Simulation summary

bare C54 TiSi₂(001) surface, reaction Hf(OiPr)4 → C12H27HfO4* + H* (by C-H scission; Hf(OiPr)4 = tetraisopropoxohafnium), cell footprint 1.57 nm² | RPBE//r²SCAN+rVV10 (remark: r2SCAN+rVV10 missed its lab check on barriers; includes a rearrangement of the surface; the slab has a lower form) | activation barrier from the adsorbed state 1.22 eV
non-crystalline In–Ga–Zn oxide with [In]:[Ga]:[Zn] = 10:1:1, Zn atom (bonded to 4 O; to 5 O without the defect; 2.09 Å from the defect) at an O vacancy (charge +2; the missing O was bonded to 3 In and 1 Zn; nearest metals Zn at 2.1 Å, In at 2.2 Å, In at 2.3 Å, In at 2.3 Å and Ga at 3.4 Å) | r2SCAN (remark: such values missed their lab check; a learned potential made the glass) | ⁶⁷Zn quadrupole coupling C_Q (eQV_zz/h) 17.6 MHz | asymmetry parameter η of the electric field gradient tensor 0.38
amorphous In-Zn-O with In:Zn = 1:1, O atom (of a hydroxyl; neighbours Zn at 1.96 Å (which has 4 O), Zn at 2.03 Å (5 O), Zn at 2.07 Å (5 O); H at 1.017 Å; 1.02 Å from the defect) at interstitial H (charge +1; as a hydroxyl; nearest metals Zn at 2.2 Å, Zn at 2.4 Å, Zn at 2.5 Å, In at 2.6 Å and In at 2.7 Å) | LAK with a full core hole on r²SCAN geometries (remark: such values missed their lab check; a learned potential made the glass; includes a lasting rearrangement of the glass) | O K-edge absorption onset shift relative to the same atom without the defect 1.92 eV | O K-edge absorption centroid shift relative to the same atom without the defect 0.98 eV
tetragonal P42/nmc Hf₀.₅Zr₀.₅O₂ with C substituting 6.25% of the cations, cell and ions relaxed to zero stress, single Hf₁₅Zr₁₅C₂O₆₄ SQS cell | r2SCAN (remark: not checked against measurements; the tetragonal cell is distorted, and is tetragonal only on average) | direction-averaged optical permittivity 4.72
transfer of the CH₃C(CH₂)CC(CH₂)CH₃ ligand from adsorbed Ru(CH₃C(CH₂)CC(CH₂)CH₃) to the Ru(10-11) surface, giving Ru* and CH₃C(CH₂)CC(CH₂)CH₃* | optB88-vdW//rev-vdW-DF2 (remark: the same calculation in rev-vdW-DF2 missed its lab check; only an estimate, as no saddle converged) | activation energy from the adsorbed reactant 0.59 eV
non-crystalline In–Ga–Zn oxide with [In]:[Ga]:[Zn] = 3:1:1, In atom (bonded to 6 O at 2.09 to 2.31 Å), undefected host, quenched structure no. 4 | LAK on r²SCAN geometries (remark: such values missed their lab check, which had only other elements; a learned potential made the glass; the sign means little, as η is near 1) | ¹¹⁵In C_Q 187 MHz
regular Hf–O bond near the interface between amorphous InGa₃Zn₂O₈ and amorphous HfO₂ on top of it, 1.6 Å into the amorphous HfO2 from interface 2, total charge 0, reaction: Hf-O + HF → Hf-F + H-O | r²SCAN+rVV10 (remark: one path at one site in one model; not checked against measurements) | FS energy referenced to the separated reactants, neutral site and gas-phase HF -0.74 eV
aqueous cleavage of the Si-Si bond of Si(OSiH3)2(SiH3)-SiH3 (a cluster model of silicon under its native oxide) by water, in neat water with 3 additional explicit waters, direct route without adduct formation | r²SCAN-D4/SMD//B3LYP-D4 (remark: this method missed its lab check) | complexation free energy at 25 °C (reactant complex minus separated reactants) 25.6 kJ mol⁻¹ | Gibbs energy change ΔG at 25 °C on going from the separate reactants to the first transition state (in which Si–O forms, Si–Si breaks and H is transferred) 86.4 kJ mol⁻¹ | ΔG of the intermediate vs. separated reactants (bond broken, new group bound to the center, 25 °C) 61.2 kJ mol⁻¹ | free energy of the second transition state (3 hydrogen transfers) with respect to the isolated reactants at 25 °C 55.3 kJ mol⁻¹ | ΔGPC relative to isolated reactants (T = 25 °C) -94.0 kJ mol⁻¹
carbon–lead neutral-atom pair in isolation, lowest electronic state found, positive when Pb carries the partial positive charge | scalar-relativistic r²SCAN | electric dipole moment μ(r = 0.2 Å) 1.47 D | electric dipole moment μ(r = 0.25 Å) 2.21 D | electric dipole moment μ(r = 0.3 Å) 1.29 D | electric dipole moment μ(r = 0.35 Å) 0.20 D | electric dipole moment μ(r = 0.4 Å) -1.01 D | electric dipole moment μ(r = 0.45 Å) -2.28 D
the transition state of the gas-phase abstraction Ir(EtCp)(chd) + CH3 → Ir(cyclo[C(CHCH3)CHCHCHCH])(chd) + CH4, doublet path; chd: 1,3-cyclohexadiene | ωB97X-D3(BJ) | abs(ν_imag) 1698 cm^-1 | Hirshfeld partial charge summed over the first reactant's atoms 0.02 e | excess of spin-up over spin-down electrons on the first reactant's atoms 0.47
wurtzite GaN (P63mc), Ge on Ga's site next to interstitial N, charge 0, Cs symmetry, local vibrational mode: the highest of 5, mainly a stretch of N-N | RPBE at r²SCAN's lattice | harm. freq. 1101 cm^-1
Mo₃Al₈ (C2/m, #12), off-center substitutional C at the Mo site, Mo 2a site, β = 101° | RPBE (remark: not checked against measurements) | E_f − E_f,min for C sites, Al-rich limit bounded by zero native defect formation energy 0.80 eV | E_f − E_f,min for C sites, Mo-rich limit bounded by zero native defect formation energy 3.17 eV | formation energy relative to the most stable C site, at the midpoint of the chemical potential range 1.99 eV
gaseous IrF3⁺, doublet, cation of: iridium trifluoride | r²SCAN-D4//ωB97X-D3(BJ) (remark: a ground state's spin is unsure) | electronic energy of the S = 3/2 state relative to the S = 1/2 state -0.18 eV
amorphous TiO2 with 4.1 OH per nm², bis(ethylcyclopentadienyl)ruthenium adsorbed on a full inhibitor layer of acetylacetone (enol) (bound by Hacac + OH* → C5H7O2* + H2O; 2.0 per nm²), less one molecule per cell,, 1.46 nm² cell, gas at 10 Pa | transition-state theory on rev-vdW-DF2//r²SCAN+rVV10 (remark: not checked against measurements; one patch of a glass that a learned potential made; with estimated vibrations) | common logarithm of the fraction of sites occupied by the intact molecule at equilibrium at 250 °C, disregarding reactions -6.9
carbon ad-atom on a free-standing single sheet of hexagonal BN | rev-vdW-DF2 (remark: the conduction band edge is a weakly bound state; such values missed their lab check) | donor level (+1/0) below Ec 4.24 eV | acceptor level (0/-1) below Ec 1.84 eV | double acceptor level (-1/-2) below Ec -0.32 eV
Ir(CH₂CCH₂)(CO)₃ dissociation into Ir(CO)₃ and CH₂CCH₂ on the Si-terminated (011) surface of IrSi (lattice axes b < a < c) | RPBE//rev-vdW-DF2 | activation energy from the adsorbed reactant 0.54 eV
C (Fd-3m, #227), uniaxial tension along [111] superimposed on a constant hydrostatic tensile stress of 2 GPa, other stress components relaxed, stress and strain relative to the hydrostatic state | PBEsol | true stress at 13.3% elongation 86.3 GPa | true stress at 13.8% elongation 86.0 GPa | true stress at 14.4% elongation 85.5 GPa | true stress at 15% elongation 80.8 GPa
ZnGaInO₄ (P2/m, #10), Ga-site vacancy, cation-ordered structure, total magnetic moment 1 μB for q = -2 and 0 μB for q = -3 | HSE06 (remark: one charge is never the lowest (negative U); the same atoms are lower as another defect; such energies were too low in their lab check) | classical (Franck-Condon) emission energy for radiative electron capture at charge -2 0.11 eV | vertical photoionisation energy for electron release from charge state -3 2.18 eV | vertical emission energy for radiative hole capture at charge state -3 0.84 eV | E_abs for hole photoemission to the valence band from q = -2 (vertical) 2.91 eV
ZrO₂:Ti (Pca2₁, Ti on 6.25% of cation sites), (111) film with εxx = εyy = -1% in the film plane, one quasirandom Zr₃₀Ti₂O₆₄ supercell, monodomain, index 1 for the long axis, index 3 for the polarization direction relative to fluorite | r2SCAN (remark: not checked against measurements) | elastic stiffness C11 336 GPa | elastic stiffness C22 378 GPa | elastic stiffness C33 370 GPa | elastic stiffness C23 118 GPa | elastic stiffness C13 90 GPa | elastic stiffness C12 125 GPa
gaseous Si(vinyl)4, name: tetravinylsilane | ωB97M-V without VV10//ωB97X-D3(BJ) | molecular dipole moment 0.26 D
Si, C–N defect pair (C_Si–N_Si), charge -1, C3v symmetry, local vibrational mode: the highest of 2, 2-fold degenerate | r2SCAN | harm. freq. 785 cm^-1 | harmonic frequency calculated in the 64-atom host supercell with one k-point 784 cm^-1 | harmonic vibrational wavenumber after ¹²C → ¹³C isotopic substitution of the defect's C 761 cm^-1
H atom transfer from adsorbed CH₃CCH₃ to the Si-terminated (112) surface of tetragonal WSi₂, leaving CH₃CCH₂* | harmonic transition-state theory on RPBE//rev-vdW-DF2 | log10 kf(200 °C) in s⁻¹ 7.5 | log10 kf(300 °C) in s⁻¹ 8.6 | log10 kf(400 °C) in s⁻¹ 9.4 | log10 kb (s⁻¹ per site, unit coverages) at 300 °C 2.0
clean silicon (001) 2×1 surface with one tin atom in the nearest like top-layer site not bonded to the site, reaction PH3(g) → PH2* + H* (dissociative adsorption) at the two atoms of one dimer (bare Si and bare Si), cell cross-section 2.36 nm² parallel to the surface | transition-state theory on RPBE//r²SCAN+rVV10 (remark: r2SCAN+rVV10 missed its lab check on barriers; the adsorbed state is at another site) | log k (base 10, s⁻¹) referenced to the adsorbed state, T = 400 °C 6.9 | log k (base 10, s⁻¹) referenced to the adsorbed state, T = 600 °C 8.2 | log k (base 10, s⁻¹) referenced to the adsorbed state, T = 800 °C 9.0 | log k (base 10, s⁻¹) referenced to the adsorbed state, T = 1000 °C 9.6
C₂H₅(ads) → C₂H₄(ads) + H(ads) on RhAl(110) with mixed Al/Rh termination | harmonic transition-state theory on r²SCAN+rVV10//rev-vdW-DF2 (remark: the same calculation in rev-vdW-DF2 missed its lab check on barriers) | log10 kf(200 °C) in s⁻¹ 8.9 | log10 kf(300 °C) in s⁻¹ 9.5 | log10 kf(400 °C) in s⁻¹ 9.9 | log10 kb (s⁻¹ per site, unit coverages) at 300 °C 3.3